Calculated properties

formula & symmetry & system & functional & remark & result \\
\hline
Sc(N(CH₃)₂)3(g) + N₂H₄(g) → Sc(N(CH₃)₂)2(NH₂NH)(g) + HN(CH₃)₂(g) & - & - & ωB97M-V//ωB97X-D3(BJ) & this method missed its lab check on activation energies; the saddle lies below the separated products & ΔH‡ (298 K, singlet path, vs. separated reactants) -75.2 kJ mol⁻¹ \\
amorphous Ga-Zn-O with Ga:Zn = 1:1 & - & O atom (bonded to 3 Ga; 2.60 Å from the defect) at an O vacancy (charge +2; the missing O was bonded to 2 Ga and 1 Zn; nearest metals Ga at 3.0 Å, Zn at 3.0 Å, Ga at 3.0 Å, Ga at 3.0 Å and Ga at 3.7 Å) & HSE06 on r2SCAN geometries & such values missed their lab check; a learned potential made the glass; includes a lasting rearrangement of the glass & nuclear quadrupole coupling constant C_Q of ¹⁷O 4.26 MHz \\
adsorbed MoCl₄ reacting with adsorbed H to give adsorbed MoCl₃ plus adsorbed HCl on the Si-terminated (110) surface of Mo₃Si precovered with 14.8 H per nm² & - & supercell area of 1.35 nm² & rev-vdW-DF2 & this method missed its lab check on clean surfaces' barriers; the layer rearranges into a higher form than its reference, and a lower one may exist; the clean surface's value is doubtful; the barrier may be too low, as DFT didn't follow the whole path; only an estimate, as no saddle converged & change in transition-state energy from the clean surface, with both energies relative to the gas 1.89 eV \\
reaction Ir(EtCp)(chd)* → Ir(cyclo[C(CH2CH2)CHCHCHCH])(chd)* + H* on Ir(100) & - & chd: 1,3-cyclohexadiene & rev-vdW-DF2 & this method missed its lab check; an adsorbed state has a lower form, perhaps behind a barrier & ETS − EIS, with the adsorbed reactant as initial state 0.59 eV \\
amorphous In-Ga-Zn oxide (In:Ga:Zn = 5:1:3) & - & O atom (bonded to 2 In and 2 Zn; 3.23 Å from the defect) at interstitial H (charge -1; as H on metal; nearest metals In at 1.8 Å, In at 1.9 Å, Zn at 2.7 Å, Zn at 3.4 Å and In at 3.4 Å) & DFT (r2SCAN) & not checked against measurements; a learned potential made the glass; usually not the lowest form at this charge; includes a lasting rearrangement of the glass; without the cell's charged background, about 0.2 eV higher per unit of positive charge; with the core hole its sign may differ & initial-state oxygen 1s core-electron binding energy minus its mean value in the film without defects -0.06 eV; initial-state ΔBE(O 1s) vs. the same atom without the defect 0.01 eV \\
cubic HfN (hafnium nitride) & Fm3̄m & Zr substituting for Hf at the cation-centred (111) coherent twin boundary & RPBE on r2SCAN geometries & not checked against measurements; the reference site may not be converged & E_seg at the site nearest the fault plane, negative for binding -0.022 eV \\
missing O atom near the interface of a GeO₂ film on Ge(111) & - & distance to interface 1 = 1.4 Å, in a-GeO₂, Ge coordination number 2 & hybrid DFT (HSE06) & one site in one model; not converged with the cell's size; this method missed its lab check & effective electron correlation energy, U_eff, of the defect in charge state +1 -1.38 eV \\
a-In–Ga–Zn–O with cation ratio In:Ga:Zn = 1:4:1 & - & O atom (bonded to 3 Ga; to 1 In, 2 Ga and 1 Zn without the defect; 3.70 Å from the defect) at an O vacancy (charge +2; the missing O was bonded to 1 In, 1 Ga and 1 Zn; nearest metals Ga at 2.0 Å, Zn at 2.3 Å, In at 2.8 Å, Ga at 3.1 Å and Zn at 3.1 Å) & DFT (r2SCAN) & such values missed their lab check; a learned potential made the glass; includes a lasting rearrangement of the glass & nuclear quadrupole coupling constant C_Q of ¹⁷O 4.16 MHz; EFG tensor asymmetry 0.51 \\
amorphous Ga-Zn oxide (Ga:Zn = 5:1) & - & O atom (bonded to 2 Ga and 1 Zn; 2.94 Å from the defect) at an O vacancy (charge 0; the missing O was bonded to 2 Ga and 1 Zn; nearest metals Ga at 1.6 Å, Ga at 1.7 Å, Zn at 2.6 Å, Ga at 3.0 Å and Ga at 3.3 Å) & DFT (r2SCAN) & not checked against measurements; a learned potential made the glass; with the core hole its sign may differ & initial-state oxygen 1s core-electron binding energy minus its mean value in the film without defects -0.44 eV; initial-state ΔBE(O 1s) vs. the same atom without the defect -0.17 eV \\
wurtzite GaN & P63mc & Mg on Ga's site next to Si on Ga's site, charge 0, atom: Mg with 4 N at 2.02 to 2.09 Å, part of the defect & r2SCAN ΔSCF & such values missed their lab check, which had only other elements; the frozen core may make Mg's shifts 10 to 20% too large & Mg 2p core-level binding energy shift relative to substitutional Mg on the Ga site in charge state -1 0.59 eV; initial-state Mg 2p binding-energy shift with respect to the Mg_Ga defect with charge -1 0.57 eV; final-state contribution to the Mg 2p core-level shift relative to Mg on the Ga site in charge state -1 0.02 eV \\
the third transition state in the aqueous cleavage of the Si-N bond of SiF3-N(SiH3)2 (a cluster model of silicon nitride) by acid hydrolysis with H3O⁺ & - & 4 further explicit waters, etchant at 1 mol/L, associative path; at this point: Si-N breaks & B3LYP-D4/C-PCM & - & silicon–nitrogen separation along the bond to the leaving group 2.596 Å; magnitude of the imaginary vibrational frequency 97 1/cm \\
near-interfacial Si_i defect in a SiO₂/Si₃N₄ stack & - & 2.3 Å into amorphous Si₃N₄ from interface 1, bonded to 2 N at charge +2 and to 1 N + 3 Si at charge -2 & DFT (r2SCAN) & one site in one model; the glass itself may hold the carrier; its rebonding leaves an atom further out short of a bond; not converged with the cell's size; the same calculation in HSE06 missed its lab check & +2/+1 trap level above the valence band edge of amorphous Si₃N₄ 0.18 eV \\
InGaZnO₄ with an amorphous structure & - & O atom (bonded to 2 In and 2 Ga; 3.07 Å from the defect) at interstitial H (charge +1; as a hydroxyl; nearest metals Ga at 2.5 Å, Ga at 2.5 Å, In at 2.8 Å, In at 2.8 Å and Ga at 3.2 Å) & HSE06 on r2SCAN geometries & such values missed their lab check; a learned potential made the glass; includes a lasting rearrangement of the glass & nuclear quadrupole coupling constant C_Q of ¹⁷O -1.61 MHz \\
monoclinic Ga₂O₃ & - & lithium on the gallium site neighboring hafnium on the gallium site (LiGa–HfGa), charge +1, spin 1, on the Ga site with 4 O at a mean 1.84 Å and the Ga site with 6 O at a mean 2.00 Å, about C1 symmetry, nucleus: Ga with 6 O at 1.93 to 2.06 Å, 2.01 Å from the atom with the most spin & PBEsol on HSE06 geometries & - & ⁶⁹Ga quadrupole coupling constant 10.6 MHz; spin density integrated over the atom's Voronoi cell -0.006 electrons \\
amorphous In-Zn-O with In:Zn = 1:2 & - & O atom (neighbours Zn at 1.94 Å (which has 4 O), Zn at 1.98 Å (4 O), Zn at 2.00 Å (4 O), In at 2.16 Å (6 O)), sample 3, generated by quenching, no defect introduced, smeared by 1 eV, energy axis anchored to the peak position measured for ZnO & LAK with a full core hole on r2SCAN geometries & such values missed their lab check; a learned potential made the glass & E_onset (O K-edge, σ = 0.25 Mb) 532.22 eV; O K-edge XAS centroid (528–548 eV) 538.69 eV; energy of the 1st of 3 peaks in the oxygen K-edge X-ray absorption spectrum 534.1 eV; O K-edge NEXAFS peak energy (2nd peak out of 3) 537.5 eV; oxygen K-edge NEXAFS peak position (3rd peak out of 3) 545.5 eV \\
europium-doped ZrO₂ in the polar Pca2_1 phase, Eu on 6.25% of cation sites with compensating V_O on 1.56% of O sites & - & σ = 0, Zr₃₀Eu₂O₆₃ SQS (one configuration), homogeneous P reversal through Pbcm, O anions traversing the metal planes & DFT (PBEsol) & the same calculation in r2SCAN+rVV10 missed its lab check; real films switch at far lower fields & intrinsic coercive field from the maximum slope of the switching path, forward 15.9 MV/cm; intrinsic Ec from the steepest slope of the path (backward) 14.6 MV/cm \\
gas-phase reaction Rh(CH₃O)₂Cl + CH₃OH → Rh(CH₃O)₃ + HCl & - & - & ωB97X-D3(BJ) & - & first reactant's reacting Rh–Cl bond length 2.22 Å; Mayer bond order in reactant 1 of the Rh–Cl bond involved in the reaction 0.95; Hirshfeld charge of Rh in the first reactant 0.52 e; d(H–O) of the reacting bond in the second reactant 0.96 Å; Mayer bond order of the reacting H-O bond in the second reactant 0.98 \\
α-cristobalite SiO2(101) with 4.9 single silanols per nm² & - & band of the O-H stretch of weakly hydrogen-bonded OH bonded to Si (the 3rd highest in wavenumber of 3 such; one mode per cell) at the reacting site after the step O-H* + HfCp2Cl2 → O-Hf(C5H5)2Cl* + HCl, 1.6 nm² cell & DFT (PBEsol) & the product may have lower forms & ⟨d⟩ of the stretching bonds 0.982 Å \\
amorphous In-Zn-O with In:Zn = 1:5 & - & O atom (bonded to 4 Zn; 2.68 Å from the defect) at interstitial H (charge +1; as a hydroxyl; nearest metals Zn at 2.4 Å, Zn at 2.4 Å, Zn at 2.5 Å, Zn at 2.8 Å and Zn at 2.8 Å) & DFT (r2SCAN) & such values missed their lab check; a learned potential made the glass & nuclear quadrupole coupling constant C_Q of ¹⁷O -2.07 MHz; EFG tensor asymmetry 0.32 \\
the gas-phase dissociative ionization e⁻ + GeCl3(NCO) → GeCl2(NCO)⁺ + Cl + 2 e⁻ & - & - & CCSD(T)//ωB97X-D3(BJ) & not checked against measurements & thermochemical onset at 0 K 12.20 eV \\
amorphous-phase SnO₂ & - & reaction Sn-O + H2O → Sn-OH + H-O of one molecule with one Sn-O bond, in the product state for one representative 2.22 Å Sn–O bond, attacked Sn initially coordinated by 7 O, leaving O by 3 Sn at 113° and 139° to that bond & r2SCAN+rVV10 & a learned potential made the glass; other bonds change too; the attacked bond doesn't fully break & attacked-Sn Bader charge 2.60 e; leaving O Bader charge -1.29 e; Bader charge of the molecule-derived O -1.30 e; q_Bader(transferred H) 0.62 e \\
hexagonal WC (tungsten carbide) & P6̄m2 & Zr dissolved, element-rich limits at μi = μi(pure element) or where a vacancy formation energy reaches zero, other compounds neglected & optB86b-vdW on r2SCAN geometries & the same calculation in r2SCAN missed its lab check; may not be converged with the cell's size; this route is in doubt & equilibrium activation energy for diffusion by the W vacancy mechanism, relative to its most stable site (W-rich limit) 9.82 eV; equilibrium Ea for W-vacancy-assisted diffusion from the ground-state site, C-rich 9.33 eV \\
As vacancy with added NH near the interface of Al2O3 on cation-terminated In0.5Ga0.5As(001) & - & 2.0 Å into the In₀.₅Ga₀.₅As from interface 1, its upper cation-terminated (001) face against Al₂O₃ & hybrid DFT (HSE06) & one site in one model & net spin moment of the cell at charge 0 1 μB; Hirshfeld spin population of the most spin-polarized atom, In, charge state 0 0.32 μB \\
AlH(CH3)2 adsorbed on Al/Ir-terminated IrAl(110) precovered with 3.9 Al per nm² & - & 1.02 nm² cell & optB88-vdW//rev-vdW-DF2 & the same calculation in rev-vdW-DF2 missed its lab check on clean surfaces; it may split as it lands; a bond is so stretched that an adsorbate may be little more than its pieces; the clean surface was searched harder than the layer & coverage-induced change in adsorption energy from the clean surface (positive if weaker) 0.93 eV \\